Q: What does PBEsol give for N_O in gamma-lithium aluminate (12.5% N substitution)?
A: The total magnetic moment per cell is 1 μB and the maximum spin magnetic moment on a single atom is 0.683 μB.

Task: estimate the PBE result for Cu substituting for Zn in Mg3ZnO4 [P4/mmm] (1 in 4).
Answer: total magnetic moment per cell 1 μB and maximum spin magnetic moment on a single atom 0.575 μB

Task: estimate the TPSS result for In_Sn in monoclinic SnGeSiN4 [Cc, No. 9] (site fraction 1/4).
Answer: total magnetic moment per cell 0.999 μB and maximum spin magnetic moment on a single atom 0.141 μB

Q: What does PBEsol give for neutral V_N (site 2 of 8) in monoclinic GeSi2N4 [Pm, No. 6] (simulation box of 28 atoms)?
A: The total magnetic moment per cell is 0.998 μB and the maximum spin magnetic moment on a single atom is 0.375 μB.

Q: What does PBEsol give for neutral H_i in ReO3-type tungsten trioxide (simulation box of 32 atoms)?
A: The total magnetic moment per cell is 0.970 μB.

Q: What does PBEsol give for neutral V_Bi in cubic lithium bismuthide (simulation box of 32 atoms) (remark: doubtful: the moment doesn't fit the electron count, so bands are partly filled on this k-mesh)?
A: The total magnetic moment per cell is 0.552 μB and the maximum spin magnetic moment on a single atom is 0.041 μB.

Task: estimate the PBE result for Bi substituting for Co in CoCl2 [I-42d] (1 in 10).
Answer: total magnetic moment per cell 2.006 μB and maximum spin magnetic moment on a single atom 2.326 μB

Task: estimate the PBEsol result for neutral C_i in 2H-silicon carbide [P63mc, No. 186] (simulation box of 36 atoms).
Answer: total magnetic moment per cell 1.926 μB and maximum spin magnetic moment on a single atom 0.318 μB

Task: estimate the LDA result for V substituting for Ti in HfTiCl8 [P2] (1 in 4).
Answer: total magnetic moment per cell 1 μB and maximum spin magnetic moment on a single atom 1.035 μB

Q: What does PBEsol give for neutral V_Si (site 1 of 2) in tetragonal GeSi5N8 [I-4, No. 82] (simulation box of 28 atoms)?
A: The total magnetic moment per cell is 4 μB and the maximum spin magnetic moment on a single atom is 0.451 μB.

Q: What does r²SCAN+rVV10 give for neutral V_N (site 2 of 8) in monoclinic Ge2SiN4 [Pm, No. 6] (simulation box of 42 atoms)?
A: The total magnetic moment per cell is 1 μB and the maximum spin magnetic moment on a single atom is 0.107 μB.

Q: What does HSEsol give for neutral V_P in monoclinic Al3PAs2 [Cc, No. 9] (simulation box of 36 atoms) (remark: doubtful)?
A: The total magnetic moment per cell is 0.500 μB and the maximum spin magnetic moment on a single atom is 0.030 μB.

Q: What does PBEsol give for P_Si (site 3 of 4) in rhombohedral SnSi4C5 [R3m, No. 160] (site fraction 1/16) (remark: doubtful)?
A: The total magnetic moment per cell is 0.091 μB and the maximum spin magnetic moment on a single atom is 0.001 μB.

Task: estimate the BLYP result for Mn_Mg in trigonal Mg2VBr6 [P-31m, No. 162] (site fraction 1/6).
Answer: total magnetic moment per cell 14 μB and maximum spin magnetic moment on a single atom 4.393 μB

Task: estimate the revTPSS result for S_Br in a sheet of InBiPBr (11.1% S-doped, at an in-plane biaxial strain of +2%) (remark: doubtful).
Answer: total magnetic moment per cell 0.484 μB and maximum spin magnetic moment on a single atom 0.073 μB

Task: estimate the PBEsol result for neutral V_Sc in rhombohedral ScInO3 [R32, No. 155] (simulation box of 40 atoms).
Answer: total magnetic moment per cell 2.999 μB and maximum spin magnetic moment on a single atom 0.346 μB

Task: estimate the LDA result for neutral V_Se (next to 3 Cr) in hexagonal WCrSe4 [P-6m2, No. 187] (simulation box of 24 atoms) (remark: doubtful).
Answer: total magnetic moment per cell 4.069 μB and maximum spin magnetic moment on a single atom 1.553 μB

Task: estimate the PBEsol result for As_O in zinc oxide (site fraction 1/18).
Answer: total magnetic moment per cell 1.014 μB and maximum spin magnetic moment on a single atom 0.255 μB

Task: estimate the PBE result for N_O (next to 1 Ga) in rhombohedral ZnTlGaO4 [R3m, No. 160] (site fraction 1/16).
Answer: total magnetic moment per cell 1 μB and maximum spin magnetic moment on a single atom 0.337 μB

Q: What does RPBE give for Ta_Hf (4-fold site) in orthorhombic Hf3TiO8 [Fmm2, No. 42] (site fraction 1/6)?
A: The total magnetic moment per cell is 1 μB and the maximum spin magnetic moment on a single atom is 0.417 μB.

Q: What does AM05 give for neutral V_Nb in B-niobium pentoxide (simulation box of 28 atoms)?
A: The total magnetic moment per cell is 5 μB and the maximum spin magnetic moment on a single atom is 1.098 μB.

Q: What does revPBE+D3(BJ) give for N_O (next to 1 Si and 2 Sn) in orthorhombic Sn3SiO8 [Cmmm, No. 65] (site fraction 1/16)?
A: The total magnetic moment per cell is 1 μB and the maximum spin magnetic moment on a single atom is 0.309 μB.

Task: estimate the PBEsol result for P_O (next to 6 Mg) in tetragonal Mg6CdZnO8 [P4/mmm, No. 123] (site fraction 1/16) (remark: doubtful).
Answer: total magnetic moment per cell 0.462 μB and maximum spin magnetic moment on a single atom 0.148 μB

Task: estimate the rSCAN result for As substituting for S (site 1 of 2) in 4H-ZnS [P63mc] (1 in 16) (remark: doubtful: the moment doesn't fit the electron count, so bands are partly filled on this k-mesh).
Answer: total magnetic moment per cell 0.777 μB and maximum spin magnetic moment on a single atom 0.178 μB

Q: What does PBE+D3(BJ) give for Cu_Hg in rhombohedral HgZnSeTe [R3m, No. 160] (site fraction 1/7) (remark: doubtful)?
A: The total magnetic moment per cell is 0.196 μB and the maximum spin magnetic moment on a single atom is 0.052 μB.

Task: estimate the rev-vdW-DF2 result for neutral Li_i in tetragonal BaPbTi2O6 [I4mm, No. 107] (simulation box of 30 atoms) (remark: doubtful).
Answer: total magnetic moment per cell 0.125 μB and maximum spin magnetic moment on a single atom 0.112 μB

Task: estimate the WC result for C substituting for N (next to 4 Ga) in InGa2N3 [P63mc] (5.56% C) (remark: doubtful).
Answer: total magnetic moment per cell 0.001 μB and maximum spin magnetic moment on a single atom 0.000 μB

Q: What does PBE give for a neutral N vacancy in Al3InN4 [P-43m] (32-atom cell) (remark: doubtful: the moment doesn't fit the electron count, so bands are partly filled on this k-mesh)?
A: The total magnetic moment per cell is 0.601 μB and the maximum spin magnetic moment on a single atom is 0.030 μB.

Task: estimate the PBE result for neutral V_N (site 2 of 4) in alpha-silicon nitride (simulation box of 28 atoms).
Answer: total magnetic moment per cell 1 μB and maximum spin magnetic moment on a single atom 0.105 μB

Q: What does PW91 give for Al substituting for Ge (site 2 of 3) in SnGe3Si2N8 [Pm] (1 in 6) (remark: doubtful: the moment doesn't fit the electron count, so bands are partly filled on this k-mesh)?
A: The total magnetic moment per cell is 0.519 μB and the maximum spin magnetic moment on a single atom is 0.175 μB.

Task: estimate the PBEsol result for N substituting for O (site 3 of 4) in Ge3SiO8 [P2/m] (12.5% N).
Answer: total magnetic moment per cell 1 μB and maximum spin magnetic moment on a single atom 0.550 μB

Task: estimate the RPBE result for neutral Si_i in open-framework silicon (Si24) (simulation box of 36 atoms).
Answer: total magnetic moment per cell 0.001 μB and maximum spin magnetic moment on a single atom 0.000 μB